crystal  theory  remark  formation energy [eV]
threefold-coordinated oxygen vacancy adjacent to Ti and Mg in polar HfO2 at Δμ(O) = −4.5 eV  VASP (HSE06 single points, Freysoldt)  Fermi level 2 eV below the conduction edge  1.86
Sc–V_O pair (threefold O site) in ZrO2 at Δμ(O) = −3.5 eV  HSE  Fermi level 2 eV below the conduction edge  1.50